Computed values

Compound	Space group	System	Theory	Remark	Result
ZnBeSe2	Pmn2_1	(1 1 0) surface plane, 10.2 Å thick film	HSEsol	-	E_vac − E_CBM 3.50 eV
α-PbO2	Pbcn	-	r²SCAN	-	Voigt–Reuss–Hill shear modulus 45.57 GPa; E_Hill 121.9 GPa; Poisson's ratio (Hill) 0.337; polycrystalline longitudinal elastic wave velocity v_l 4.394 km s⁻¹; v_t (polycrystal) 2.178 km s⁻¹; Debye temperature (elastic) 303.5 K
BiGaSr	Pnma	(1 1 0) surface plane, 8.4 Å thick film	HISS+SOC	-	D(E) averaged from about 0.2 eV below to about 0.2 eV above E_F 0.177 states/eV per atom
Hg2Cd4Mg2AsTe7	P1	dopant pair: middle	r²SCAN	-	lattice parameter a 9.117 Å; cell parameter along the b axis 9.140 Å; unit-cell parameter c 14.50 Å; shortest As–As distance 6.542 Å
Y4Mg5Sr	P4/mmm	Y-site Lu (Lu(Y)) (next to 8 Mg and 6 Y), substituted fraction x = 1/16	HSE12s	-	D(E) averaged from about 0.4 eV below to about 0.4 eV above E_F 0.830 states/eV per atom
AlMgCa	P-62m	-	r²SCAN	-	calculated band-gap energy 0.00 eV
TlHgCl	P4/nmm	(1 0 0) surface plane, 10.9 Å thick film	r2SCAN+SOC	-	E_vac − E_CBM 3.97 eV
VHfCr2N4	R3m	-	r²SCAN	doubtful	near-E_F spin polarization 43.43 %
Fe3ZrB2	P6/mmm	B-site N (N(B)), substituted fraction x = 1/12	PBEsol+DMFT	-	maximum long-time d-shell magnetic moment in the paramagnetic phase 0.540 μ_B; max. d-shell μ_inst 1.811 μ_B
Cu5Pt3	R-3m	Pt-site Ga (Ga(Pt)), substituted fraction x = 1/12	GGA-PBEsol	-	D(E) averaged from about 0.4 eV below to about 0.4 eV above E_F 0.467 states/eV per atom
La3Y3ScSe8	R-3m	-	GGA-PBEsol	-	D(E) averaged from about 0.4 eV below to about 0.4 eV above E_F 0.502 states/eV per atom
RhMg2	Cmcm	neutral N in an interstitial position (N(i)), periodic cell with 36 atoms	HSE12	-	D(E) averaged from about 0.4 eV below to about 0.4 eV above E_F 0.208 states/eV per atom
Pd2AuZn	P4/mmm	-	GGA-PBEsol	-	C33 192.0 GPa; C44 89.44 GPa; Poisson's ratio (Hill) 0.401; polycrystalline longitudinal elastic wave velocity v_l 4.099 km s⁻¹; v_t (polycrystal) 1.666 km s⁻¹; Debye temperature (elastic) 228.3 K
VYGe	P4/nmm	(1 0 0) surface plane, 9.6 Å thick film	DFT-LDA	-	workfunction 3.80 eV
PbClBr	Pnma	(0 0 1) surface plane, 13.7 Å thick film	HISS	-	E_vac − E_CBM 3.48 eV
Ni7PdCu4Sn4	Pmmm	-	r2SCAN+rVV10	-	formation energy from the elements -0.10 eV/atom
ordered Ga0.5Al0.5N	Cm	-	r²SCAN	-	lattice parameter a 11.55 Å; cell parameter along the b axis 3.147 Å; unit-cell parameter c 5.445 Å; angle between the a and c axes of the conventional cell 118.1 deg
NiCoGe	-	(10-10)-oriented film, with a thickness of about 11 Å, orientation given in the ordered crystal's own axes	BEEF-vdW	doubtful	D(E) averaged from about 0.2 eV below to about 0.2 eV above E_F 0.947 states/eV per atom; near-E_F spin polarization -31.02 %; largest local spin magnetic moment μ_spin 1.262 μ_B
IrV3	Fm-3m	(1 1 0) surface plane, 6.3 Å thick film	optB88-vdW	-	workfunction 4.37 eV
CuBaO2	P3_121	(10-10) surface plane, 16.3 Å thick film	r²SCAN	-	workfunction 3.80 eV
Ni2NbTiSi4	P4mm	Si-site Ge (Ge(Si)) (site 2 of 3), substituted fraction x = 1/16	GGA-PBEsol	-	lattice parameter a 3.556 Å; unit-cell parameter c 8.448 Å; ⟨d_NN⟩ (dopant site, 4-fold coordination) 2.370 Å; change in average atomic volume 0.497 %
Sr2ScSbO6	I4/m	-	HSE	-	calculated largest energy gap near the Fermi level 5.644 eV; calculated energy separation between the highest filled and lowest empty states 5.644 eV
Pt4S2Se3Te3	-	Bi substituting for Te (site 1 of 3) in a sheet, 1 in 6	rVV10	-	calculated energy separation between the highest filled and lowest empty states 0.000 eV
Sn2Hf3S5Se5	P3m1	neutral S-on-Sn antisite defect (S(Sn)) (site 2 of 2), 45-atom host supercell, chemical potentials taken from the elemental phases	MS0	doubtful: it includes the strain energy of another functional's geometry	energy of formation 2.77 eV